Formula; Space group; Case; Method; Remark; Result
Mg₈Bi; I4/mmm; (001) slab, 8.9 Å thick; optB86b-vdW; doubtful; N(E) within ~0.2 eV of EF 0.519 states/eV per atom
Ta₅Te₂; I4/mmm; atomically thin sheet, thickness of 2 layers; rMS-RPBEl; -; N(E) within ~0.2 eV of EF 0.686 states/eV per atom
Ni₂CuAl; Pmmm; (110) slab, 10.3 Å thick; WC; -; N(E) within ~0.2 eV of EF 0.420 states/eV per atom
FeIr₂Rh; I4/mmm; (100) slab, 7.6 Å thick; LDA; -; "N(E) within ~0.2 eV of EF 1.288 states/eV per atom; spin polarization P close to the Fermi level -3.75 %; highest spin moment of any atom 2.955 Bohr magnetons"
ScHf₂N₃; P3̄m1; -; OFR2; -; N(E) within ~0.2 eV of EF 0.252 states/eV per atom
RuIr₂NiAl₄; P4mm; (110) slab, 10.5 Å thick; HSE06; -; N(E) within ~0.2 eV of EF 0.260 states/eV per atom
Hf₃Pd₂NiGaAl₂; Amm2; (010) slab, 18.2 Å thick; r2SCAN+rVV10; -; N(E) within ~0.2 eV of EF 0.450 states/eV per atom
Y6AlTe2; P-62m; -; HISS; -; N(E) within ~0.2 eV of EF 0.973 states/eV per atom